{"formula": "Sr-Ca-Cu-Ga compound SrCaCu2Ga2", "sg": "P-3m1", "xc": "r2SCAN meta-GGA", "volume [Å³/atom]": 22.0}
{"formula": "LiCdScF6", "sg": "P-31c", "xc": "r2SCAN meta-GGA", "field gradient Vzz (Li) [×10²¹ V/m²]": -0.048, "field gradient's asymmetry (Li)": 0.00, "quadrupole coupling size (Li) [MHz]": 0.047, "highest NQR line (Li) [MHz]": 0.023, "field gradient Vzz (Cd) [×10²¹ V/m²]": -0.49, "field gradient's asymmetry (Cd)": 0.00}
{"formula": "Ca-Au-Al compound Ca2Au5Al2", "sg": "P4/mmm", "xc": "r2SCAN meta-GGA", "resistivity times mean free path along worst axis [×10⁻¹⁶ Ω m²]": 20.0}
{"formula": "Ag-Zn-Al compound Ag2Zn8Al3", "sg": "P2/m", "xc": "r2SCAN meta-GGA", "unscreened plasma energy of free electrons [eV]": 6.48, "least unscreened plasma energy over polarisations [eV]": 5.21, "lowest plasmon [eV]": 12.14, "plasmonic quality −ε1/ε2 at 633 nm": 0.83, "sunlight absorbed by an opaque piece [%]": 20, "daylight through a 10 nm film [%]": 13}
{"formula": "Hf-Fe-In compound Hf3Fe2In3", "sg": "P-62m", "xc": "r2SCAN meta-GGA", "formation energy [eV/atom]": -0.17}
{"formula": "Zr-Ni compound ZrNi", "sg": "Pnma", "xc": "r2SCAN meta-GGA", "reflectance (450 nm) [%]": 52, "reflectance (550 nm) [%]": 55, "reflectance (633 nm) [%]": 57, "reflectance (650 nm) [%]": 56}
{"formula": "Li2CaGeBr6", "sg": "C2/c", "xc": "r2SCAN+rVV10", "nearest neighbours (Li–Br) [Å]": 2.49, "nearest neighbours (Ge–Br) [Å]": 2.60, "nearest neighbours (Ca–Br) [Å]": 2.85}
{"formula": "Cr2Se9 (chromium selenide)", "sg": "C2/c", "xc": "r2SCAN+rVV10", "electrons per atom (filled shells, Cr 3d)": 4.9, "band centre from the valence band top (filled shells, Cr 3d) [eV]": -2.47, "electrons per atom (filled shells, Se 4p)": 4.2, "band centre from the valence band top (filled shells, Se 4p) [eV]": -3.41}
{"formula": "Cu-Au-Ga compound Cu4Au2Ga", "sg": "Cmmm", "xc": "r2SCAN meta-GGA", "colour CIELAB (L*)": 85, "colour CIELAB (a*)": 4, "colour CIELAB (b*)": 7, "colour CIELAB (C*)": 8}
{"formula": "BaAu2In2", "sg": "Pnma", "xc": "r2SCAN meta-GGA", "width of hyperbolic range [eV]": 0.00, "mean interband ε2 from 800 to 2500 nm": 43}
{"formula": "RbFeMo2O8 (rubidium iron molybdenum oxide)", "sg": "P-3m1", "xc": "r2SCAN+U shifted to the HSE06 gap", "onset of direct absorption at 1 per μm [eV]": 4.04, "calculated onset above band gap [eV]": 0.16, "onset of direct absorption at 10 per μm [eV]": 4.30, "direct absorption at 589 nm [per μm]": 0.00, "efficiency of an ideal solar cell 0.5 μm thick by direct absorption [%]": 0.0}
{"formula": "AgMnPO4", "sg": "P-1", "xc": "r2SCAN+U", "elastic constant (C24) [GPa]": 17.0, "elastic constant (C25) [GPa]": -8.3, "elastic constant (C26) [GPa]": 6.8, "elastic constant (C34) [GPa]": 17.7, "elastic constant (C35) [GPa]": -6.9, "elastic constant (C36) [GPa]": -1.6}